[rev-vdW-DF2//r²SCAN+rVV10] rearranged form of bare β-Si3N4(0001), after adsorbing 9.3 HF per nm², removal of one surface atom as SiF4(g), 1.50 nm² cell (remark: not checked against measurements; a rebuilt layer, which a real surface needn't reach; an upper bound): removal energy at the easiest site found, with any ligands taken from the surface = 1.95 eV
[rev-vdW-DF2//r²SCAN+rVV10] I-covered Ru(0001) at a coverage of 5.3 I atoms/nm², starting from the clean surface, removal of one surface atom as Ru(g), surface area of 0.76 nm² per cell (remark: not checked against measurements; an upper bound): removal energy at the easiest site found, with any ligands taken from the surface = 8.68 eV